GeGa2Te4 (space group #119), on the lattice of GeSc2Te4 | GGA-PBEsol | density of states within about 0.2 eV of the Fermi energy: 0.594 states/eV per atom
MoAg (space group #65), +1.6% biaxial strain in the (001) plane | GGA-PBEsol | density of states within about 0.2 eV of the Fermi energy: 0.759 states/eV per atom | mean Fermi speed: 5.424 10⁵ m/s | strain energy per atom: 8.673 meV/atom | average in-plane stress (tensile positive): 5.354 GPa